film of P6/mmm ThIr5(10-10) on Cmcm TiSi2(001) by r²SCAN+rVV10 → work per unit area to separate the interface into two free surfaces 4.34 J/m2, minimum interfacial distance 2.28 angstrom, Φ(ThIr5) − Φ(TiSi2) 1.10 eV
interface between HfMgO3 and 1L-MoTe2 by r²SCAN (remark: a learned potential made the glass; this method failed its lab check) → gate insulator density ρ_ins 6.857 g cm⁻³, optical dielectric constant of the insulator 3.622